Calculated properties

* otherwise H-passivated Si(001)-(2×1) surface, band of the Ge-H stretch of GeH bonded to three Si (one mode per cell) at the reacting site after the step Cl* + H* → HCl(g) (with one atom from each of two neighbouring top atoms that aren't dimerised (SiH-Cl and GeH-H); each site atom also has an outer H), cell covering 2.4 square nanometres: PBEsol (remark: not checked against measurements; the product may have lower forms; rough, from few k-points) IR intensity per cell summed over both in-plane directions 40 km/mol
* monoclinic ZrO2(001) on amorphous SiO2, mean line of the regular Si atoms inside the amorphous SiO2 in a stack: HSE06 ΔSCF (remark: one small model of the interface) core-level Si 2p binding energy (from the valence band maximum of monoclinic ZrO2, calibrated to one measured line) 100.27 eV
* gaseous Mo(CO)5(PMe3): PBE0-D3(BJ) closest Mo-C separation between the central atom and its ligands 2.009 Å, maximum centre–ligand Mo–C bond distance 2.036 Å, Mo-L bond length (L bound through P) 2.499 Å, IAO partial charge of the central Mo atom 0.14 e, q(Mo) of the central atom from Bader analysis 1.24 e
* CoSi film grown by thermal ALD from successive Co(CO)3(NO), SiHCl3 and H2 exposures, in that order, on Co/Si-terminated CoSi(100), doses: 10 Pa for 2 s then 100 Pa for 10 s then 100 Pa for 10 s, with 5 s purges: a mean-field microkinetic model on RPBE//rev-vdW-DF2 (worse than guessing on published processes) (remark: this model missed its lab check; growth from the precursor alone may be false; the model has no sink for the precursor's carbon, so any that stays limits growth; saturation is unsure, as dense layers rebuild the surface; etching; that may be false, as this functional puts deposition too far uphill; etching may be this functional's error) net growth per cycle (GPC) of Co at 400 °C -1.0 atoms/nm², net growth per cycle (GPC) of Si at 400 °C -1.0 atoms/nm²